First-principles data

C dangling bond (backed by three C) near the interface of SiO2 on diamond(111), 0.7 Å into the diamond from interface 1, total charge 0, reaction: C• + H2 → C-H + H
functional: LC-ωPBE + transition-state theory with a kT/h prefactor
remark: one path at one site in one model; not checked against measurements
log10 of the zero-point-energy-corrected forward reaction frequency in Hz (s⁻¹) at 125 °C: 4.9
log10 of the zero-point-energy-corrected forward reaction frequency in Hz (s⁻¹) at 400 °C: 8.4
base-10 logarithm of the reverse rate constant (s⁻¹) including zero-point energy at 125 °C: 4.2
base-10 logarithm of the reverse rate constant (s⁻¹) including zero-point energy at 400 °C: 8.0

gas-phase reaction Ru(guan)3 → Ru(guan)2 + guan, guan: N,N'-diisopropyl-2-dimethylamidoguanidinato
functional: PBE0-D3(BJ)
remark: not checked against measurements
bond dissociation enthalpy at 298 K: 243.8 kJ mol⁻¹
ΔS_rxn at 298 K and 1 bar: 259 J/(mol K)

indium zinc oxide (amorphous, 1 In per 3 Zn), O atom (bonded to 1 In and 3 Zn; 3.58 Å from the defect) at interstitial H (charge +1; as a hydroxyl; nearest metals Zn at 2.5 Å, Zn at 2.5 Å, Zn at 2.6 Å, Zn at 2.6 Å and Zn at 2.6 Å)
functional: DFT-r2SCAN
remark: such values missed their lab check; a learned potential made the glass; includes a lasting rearrangement of the glass
¹⁷O QCC (C_Q): 2.54 MHz
quadrupolar asymmetry: 0.72

gas-phase reaction CuF → Cu + F
functional: ωB97M(2)//PBE0-D3(BJ)
bond dissociation enthalpy at 298 K: 409.7 kJ mol⁻¹

loss of H₂O⁺ from gaseous WOCl₄(OH₂)⁺ to leave neutral WOCl₄
functional: ωB97M-V//ωB97X-D3(BJ)
remark: not checked against measurements
ΔE of dissociation at 0 K: 3.16 eV

gaseous Ru(chd)(CO)2, name: dicarbonyl(1,3-cyclohexadiene)ruthenium
functional: ωB97M-V//ωB97X-D3(BJ)
remark: not checked against measurements
first vertical ionization energy: 7.84 eV
adiabatic IE: 6.70 eV
electron affinity at the fixed neutral geometry: 0.84 eV
adiabatic electron affinity (AEA): 1.12 eV
vertical electron detachment energy of the anion: 1.40 eV

surface reaction H₂_ads + O_ads → OH_ads + H_ads on Ru(0001)
functional: RPBE//rev-vdW-DF2
remark: not checked against measurements
ΔrE for separately adsorbed species: 0.01 eV

one Ta atom on a free-standing octahedral (1T) ZrS₂ monolayer missing one S atom from the upper face and a nearest S atom from the lower face
functional: r2SCAN+rVV10
remark: this method missed its lab check; includes a lasting relaxation of the sheet; the empty opening is metastable; a lower state that displaces an atom of the sheet isn't counted
depth of the deepest binding site below the free-atom energy (positive if bound): 6.18 eV
ΔE at the most stable site vs. bulk Ta: 2.13 eV
energy at the most stable site relative to an adatom on the pristine sheet: -0.40 eV

one Ru adatom on 0.25 ML Cl/Cu(100)
functional: r2SCAN+rVV10
remark: the added element's arrangement is assumed
distance to the closest Cl atom at the transition state for the easiest surface hop: 2.35 angstrom
zTS − z_top(clean) for the lowest-barrier hop: -0.01 angstrom
atoms-in-molecules (AIM) charge at the saddle point of the minimum-barrier hop: 0.29 e
magnitude of the adatom's Hirshfeld magnetic moment (spin only) at the easiest hop's transition state: 2.21 Bohr magnetons

reaction cyclo[CH2CH2CHCHCH]* → CpH* + H* on Si-terminated C54-TiSi2(111)
functional: harmonic transition-state theory on r2SCAN+rVV10//rev-vdW-DF2
remark: the same calculation in rev-vdW-DF2 missed its lab check on barriers
log10 k_fwd (s⁻¹) at 200 °C: 5.8
log10 k_fwd (s⁻¹) at 300 °C: 7.0
log10 k_fwd (s⁻¹) at 400 °C: 7.9
log10 of the reverse reaction rate per site in s⁻¹ at unit coverages and 300 °C: 9.5

wurtzite ZnO (P63mc), interstitial H, in its lowest form at each charge
functional: DFT-HSE06
remark: not checked against measurements
minimum eigenvalue of the elastic dipole tensor P(q = +1), electron chemical potential at the VBM (positive for a defect that expands the host): 8.2 eV
middle eigenvalue of the elastic dipole tensor, charge state +1, EF at the valence band maximum (positive for lattice expansion): 8.5 eV
largest eigenvalue of the defect force-dipole tensor at charge +1, with the Fermi level at the valence band edge (positive when the defect expands the lattice): 8.5 eV

gas-phase dissociative ionization e⁻ + InMe(tBu) → InMe + tBu⁺ + 2 e⁻
functional: ωB97M-V//ωB97X-D3(BJ)
remark: not checked against measurements
thermochemical threshold at 0 K: 7.26 eV

surface reaction AlCl₂_ads → AlCl_ads + Cl_ads on single-crystal Ir(111)
functional: r2SCAN+rVV10//rev-vdW-DF2
remark: the same calculation in rev-vdW-DF2 missed its lab check
activation barrier relative to the adsorbed reactant: 0.38 eV

AlHCl2(a) → AlCl2(a) + H(a) on the Rh(111) facet
functional: RPBE//rev-vdW-DF2
activation barrier relative to the adsorbed reactant: 0.03 eV
apparent activation barrier, referenced to the gas-phase reactant: -1.91 eV

NH₃ binding to [Co(NH₃)₄(H₂O)₂]³⁺ in water (giving [Co(NH₃)₅(H₂O)]³⁺ + H₂O)
functional: ωB97M-V/SMD//B3LYP-D4 with 12 explicit outer waters
remark: this method missed its lab check; the method's mean absolute error on like measurements is 1.8 log units
log10 of the stability constant at 25 °C: 5.8
standard molar Gibbs energy of reaction at 25 °C: -32.9 kJ mol⁻¹

the aqueous cleavage of the Si-C bond of Si(OH)3-C(SiH3)3 (a cluster model of SiC or SiCO) by HF, 3 further explicit waters, etchant at 1 mol/L, associative path
functional: ωB97M-V/C-PCM//B3LYP-D4
remark: this method missed its lab check; rough, as its top isn't a saddle
ΔG‡ at 25 °C (maximum rise in G from the reactants or any prior minimum): 123.0 kJ mol⁻¹
log10(k_Eyring/s⁻¹) per bond at 25 °C with 1 mol/L etchant: -8.8

low-density a-InGaZnO₄ model with ρ = 5.53 g·cm⁻³, Ga atom (bonded to 4 O; 2.94 Å from the defect) at interstitial H (charge -1; as a hydroxyl; nearest metals Zn at 2.4 Å, Zn at 2.4 Å, Ga at 2.5 Å, In at 2.9 Å and Ga at 2.9 Å)
functional: LAK on r2SCAN geometries
remark: such values missed their lab check; a learned potential made the glass; metals trap two of the electrons, and in HSE06 such forms are almost never as stable as charge +1; includes a lasting rearrangement of the glass
gallium-71 quadrupolar coupling C_Q: -17.1 MHz

otherwise H-covered Si(110), reaction Si3H8(g) → Si2H5* + SiH3* (dissociative adsorption) at two top atoms that surface each other across a trough (bare Si and bare Si), 1.25 nm² cell
functional: transition-state theory on HSE06-D3(BJ)//r2SCAN+rVV10
remark: r2SCAN+rVV10 missed its lab check on barriers
lg(k/s⁻¹), adsorbed state → TS, at 400 °C: 9.2
lg(k/s⁻¹), adsorbed state → TS, at 600 °C: 10.1
lg(k/s⁻¹), adsorbed state → TS, at 800 °C: 10.6
lg(k/s⁻¹), adsorbed state → TS, at 1000 °C: 11.0

one He atom interacting with a free-standing 1H-WS₂ monolayer containing one V_S on its top face, in its physisorption well on the upper side
functional: HSE06-D3(BJ) on r2SCAN+rVV10 geometries
calculated electronic bandgap at the Gamma point (periodic sheet, 80 atoms): 1.94 eV

amorphous Ga-Zn oxide (Ga:Zn = 1:2), O atom (bonded to 1 Ga and 2 Zn; 3.64 Å from the defect) at interstitial H (charge +1; as a hydroxyl; nearest metals Ga at 2.4 Å, Zn at 2.5 Å, Zn at 2.6 Å, Ga at 2.8 Å and Zn at 3.1 Å)
functional: DFT-r2SCAN
remark: such values missed their lab check; a learned potential made the glass
¹⁷O QCC (C_Q): 4.52 MHz
quadrupolar asymmetry: 0.14

gas-phase reaction TaCl(OiPr)4 → TaCl(OiPr)3 + OiPr
functional: PBE0-D3(BJ)
remark: not checked against measurements
bond dissociation enthalpy at 298 K: 422.7 kJ mol⁻¹
ΔS_rxn at 298 K and 1 bar: 197 J/(mol K)

perovskite LaErO3, stress-free, space group Pnma, pseudocubic axes a ≤ b ≤ c, single domain at 0 K and fixed strain
functional: r2SCAN+rVV10 with PBEsol's Born charges and ε∞
smallest principal component of the static permittivity tensor: 27.5
second-largest principal static dielectric constant: 31.2
ε_static (largest eigenvalue): 42.5

vacancy on an inner site of N in free-standing monolayer MoSi2N4
functional: rev-vdW-DF2
remark: not checked against measurements
zero-charge defect formation energy, N₂ gas reservoir: 4.22 eV

gaseous NiCl2(thf), thf: tetrahydrofuran
functional: r2SCAN-D4//PBE0-D3(BJ)
EBS(MS = 0) − E(S = 1): 57.7 kJ mol⁻¹

Bi_ad on free-standing ML GaSe
functional: r2SCAN+rVV10+SOC
remark: the same atoms are lower as another defect; such values missed their lab check
charge-state transition level (2-/-) referenced to the VBM: 3.49 eV
charge-state transition level (2-/-) under the CBM: -0.92 eV
(-1/-2) transition level referenced to vacuum: -2.57 eV

the Si vacancy on Y-terminated CrB-type YSi(010), ideal cut, lowest-energy termination
functional: RPBE + transition-state theory with r2SCAN vibrations
remark: the same calculation in r2SCAN missed its lab check on pure metals' adatoms; uses lower magnetic states in which it wasn't relaxed; this ideal face wouldn't be stable in equilibrium
lg D_defect (D in cm²/s, 300 °C, ⊥ [001]): -26.4
log10 of the surface-layer thickness–diffusivity product for mass transport (δD, cm^3 s^-1), 100 °C, across [001], at exact stoichiometry: -68.2
log10 of the surface-layer thickness–diffusivity product for mass transport (δD, cm^3 s^-1), 300 °C, across [001], at exact stoichiometry: -47.3
log10 of the surface-layer thickness–diffusivity product for mass transport (δD, cm^3 s^-1), 400 °C, across [001], at exact stoichiometry: -41.5

near-interface Ge dangling bond with two Si and one Ge back-bonds at SiO₂ on strain-relaxed Si₀.₂₅Ge₀.₇₅(001), 1.4 Å into the Si0.25Ge0.75 from interface 1, total charge 0, reaction: Ge• + HF → Ge-F + H
functional: LC-ωPBE + transition-state theory with a kT/h prefactor
remark: one path at one site in one model; the released atom ends up bonded, not free; not checked against measurements
log10 of the zero-point-energy-corrected forward reaction frequency in Hz (s⁻¹) at 125 °C: -8.0
log10 of the zero-point-energy-corrected forward reaction frequency in Hz (s⁻¹) at 400 °C: 0.8

gas-phase reaction Zr(NMe2)3(StBu) → Zr(NMe2)3 + StBu
functional: PBE0-D3(BJ)
reactant Zr-S distance to the leaving group: 2.495 angstrom
total Wiberg-Mayer bond order to the dissociating ligand: 0.86
relaxed force constant of the bond that breaks: 150 N/m
q_Bader(leaving ligand) in the reactant: -0.64 e
electronic dissociation energy with fragments kept at their geometries in the reactant: 398 kJ mol⁻¹

substitutional N at the O site in a-InGaZnO with In:Ga:Zn = 3:1:1, O site, pre-defect bonds 1.85/1.95 Å to Ga and 2.16 Å to In, EF = EC, vs. ½N₂ and ½O₂
functional: DFT-HSE06
remark: a learned potential made the glass; not checked against measurements, and a related check on crystals missed; one site in one model
E_f (q = +1): 4.25 eV
E_f (q = -1): 4.53 eV

first transition state (TS1) for OH⁻ attack on SiH(GeH₃)₂-GeH₃ (a cluster representing SiGe) leading to Si–Ge bond rupture in water, 3 further explicit waters, etchant at 1 mol/L, associative path; at this point: Si-O forms
functional: B3LYP-D4/C-PCM
internuclear distance of the scissile Si–Ge bond to the leaving group: 2.389 angstrom
imaginary frequency magnitude: 119 1/cm
forming Si–O bond distance: 2.263 angstrom
attack angle relative to the bond to the leaving group: 84 degrees

elementary step SiHF₃* → SiF₃* + H* at the Si/Ti-terminated (0001) surface of Ti₅Si₃
functional: rev-vdW-DF2
remark: this method missed its lab check; the program warned about an electronic state; the barrier may be too low, as DFT didn't follow the whole path; it probably has a faster way to split
activation barrier relative to the adsorbed reactant: 0.33 eV
apparent activation barrier, referenced to the gas-phase reactant: -1.56 eV

model native oxide of W: a-WO₃, 4.1 OH nm⁻², reaction O-H* + MoO2Cl2 → O-MoO2Cl* + HCl at a full inhibitor layer of butanethiol (bound by BuSH + OH* → C4H9S* + H2O; 4.1 per nm²), less one molecule per cell,, slab cell with a surface area of 1.46 nm²
functional: optB88-vdW//r2SCAN+rVV10
remark: not checked against measurements; one patch of a glass that a learned potential made
transition-state level, with the zero of energy at the separated reactants: 0.13 eV
transition-state energy relative to the adsorbed state: 1.14 eV
ΔETS, inhibited minus uninhibited surface, each at its best site: 0.41 eV
ΔEr for forming the adsorbed products from the non-interacting reactants: -1.14 eV
ΔE_rxn (separated reactants → separated products): -0.65 eV